At the DD-PBE0 on HSE06 geometries level, Ni substituting for Al (Ni_Al) in AlN (charge +1, spin 1, about C3v symmetry, nucleus: Al with 4 N at 1.88 to 1.90 Å, 3.14 Å from the atom with the most spin, mean of 6 alike) (remark: may be spin-contaminated; the isotropic part lacks core polarization) shows an a_iso(²⁷Al) of 2.22 MHz and an axial part b of the aluminum-27 hyperfine interaction (A∥ = A_iso + 2b) of 1.01 MHz.
At the DD-PBE0 on HSE06 geometries level, C on Al's site next to Zr on Al's site in α-Al2O3 (R-3c) (charge -1, spin 1/2, about C1 symmetry, nucleus: Al with 6 O at 1.81 to 1.97 Å, 2.68 Å from the atom with the most spin) (remark: this charge is never the stable one; the isotropic part lacks core polarization) shows an a_iso(²⁷Al) of 57.0 MHz and an axial part b of the aluminum-27 hyperfine interaction (A∥ = A_iso + 2b) of 2.89 MHz.